Calculated properties

Formula & Space group & System & Functional & Remark & Heat of formation [eV/atom] \\
\hline
RbKGeF6 & P3m1 & - & SevenNet-l3i5 (machine-learned potential) & - & -2.80 \\
Cu$_2$MgTe$_4$Ti & #82 & - & PET-MAD-S 1.6 (machine-learned potential) & - & -0.52 \\
Al$_2$GaInP$_4$ & #156 & P3m1 configuration, 30% heteroatomic pairs & DFT-PBE & doubtful: it includes the strain energy of another functional's geometry & -0.45 \\
NiPdRuSi$_6$ & #44 & - & r2SCAN+rVV10 & doubtful: it includes the strain energy of another functional's geometry & -0.32 \\
Ag$_4$BrCl$_3$ & #123 & - & SevenNet-0 (machine-learned potential) & - & -0.33 \\
Al$_2$O$_6$SrZr & #123 & - & DFT-PBEsol & doubtful: it includes the strain energy of another functional's geometry & -3.00 \\
Co$_5$Ir & #38 & - & DFT-PBE & - & 0.02 \\
S$_2$SeTeV$_2$ & #156 & - & DFT-PBE & doubtful: it includes the strain energy of another functional's geometry & -0.63 \\